First-principles data

[PBEsol+DMFT] ferroelectric LiNbO3 in R3c: largest screened d-shell local moment in the paramagnetic phase = 0.051 Bohr magnetons, largest instantaneous d-electron local moment = 1.359 Bohr magnetons
[HSE06 hybrid DFT] PdNb₂Te₆, two-dimensional crystal: vacuum work function = 4.9 eV
[DFT (PBEsol)] SiN2 in Pa-3, Sb substituting for Si, 1 in 8: calculated width of the largest electronic gap close to EF = 2.614 eV, calculated gap between the highest occupied and lowest unoccupied levels = 0.000 eV
[HSE06 hybrid DFT] Cu₅Sn in Cmmm, orthorhombic: calculated Eg = 0.0 eV; vs observed: Cu5Sn (phase not stated): band gap 0 eV (metallic, no gap)
[DFT (PBEsol)] CaCl2 in P42/mnm, (101) surface, 6.9 Å film: calculated Eg = 5.1 eV; vs observed: bulk CaCl2 (Pnnm): band gap 10.5 eV (single crystal, XPS and quantum yield)
[DFT (PBEsol)] MgY2S3 in P-3m1 (remark: doubtful): density of states N(E) averaged over approximately EF ± 0.2 eV = 0.255 states/eV per atom
[r2SCAN meta-GGA] Pd₂GeO₆, neutral vacant oxygen site (Va_O) (next to 1 Ge and 2 Pd) in a sheet, 27-atom cell: calculated width of the largest electronic gap close to EF = 1.064 eV, calculated gap between the highest occupied and lowest unoccupied levels = 1.064 eV
[OFR2] Ta₃NbCo₁₂ in P-6m2, hexagonal, neutral vacant tantalum site (Va_Ta) (site 1 of 2), 48-atom cell, from the pure elements (remark: doubtful: it includes the strain energy of another functional's geometry): E_f = 4.7 eV
[r2SCAN+SOC] CaYAuGe(110) slab in F-43m, cubic, 10.1 Å film: surface energy per unit area = 0.8 J m-2
[HISS] Cu₂HfSSe₂(001) slab in C2/m, monoclinic, 6.6 Å film: E_vac − E_CBM = 3.4 eV
[DFT-LDA] Ti₂Pt₃Se₁₀ in C2/m, monoclinic: calculated Eg = 0.0 eV
[PBEsol+DMFT] Co4Ag5Cu3 in P3m1, Au substituting for Ag (site 5 of 5), 20% Au: largest screened d-shell local moment in the paramagnetic phase = 1.427 Bohr magnetons, largest instantaneous d-electron local moment = 1.812 Bohr magnetons
[r2SCAN meta-GGA] Cu₂Al₂SeTe₃ in C2, monoclinic, iodine on the tellurium site (I_Te) (site 1 of 2), 16.7% I: lattice parameter a = 13.16 Å, b-axis lattice constant = 6.005 Å, lattice constant c = 5.989 Å, average bond length at the dopant site (4 nearest neighbors) = 2.801 Å, relative change in volume per atom = 2.559 %
[HSE06 hybrid DFT] OsTlO₃ in R-3, rhombohedral: calculated width of the largest electronic gap close to EF = 0.274 eV
[r2SCAN meta-GGA] MgSc₂Sn₂ in P4/mbm, tetragonal, neutral vacant magnesium site (Va_Mg), 30-atom cell, from the pure elements: E_f = 1.3 eV
[HSE06 hybrid DFT] HfNb₃CN₂ in C2, monoclinic, boron on the carbon site (B_C), 1 in 5: energy of substitution = 0.6 eV